Compound	System	Theory	Remark	Log10 of the net rate per site in s⁻¹, ignoring competing reactions (250 °C)	Log10 of the net rate per site in s⁻¹, ignoring competing reactions (400 °C)	Log10 of the net rate per site in s⁻¹, ignoring competing reactions (550 °C)
W (110), bare	reaction [C4H9S]* + MoO2Br2 → Br* + [C4H9S]MoO2Br at a full inhibitor layer of butanethiol (bound by BuSH → C4H9S* + ½ H2; 6.1 per nm²), 1.48 nm² supercell, gas pressure 10 Pa	transition-state theory on optB88-vdW//r2SCAN+rVV10	not checked against measurements; from a constrained structure, not a true saddle; the adsorbed precursor is ionized, so this holds only at about one per cell; the separated products may be too high; the top may be a constrained point on the way into the layer; with estimated vibrations	-26.1	-20.5	-16.9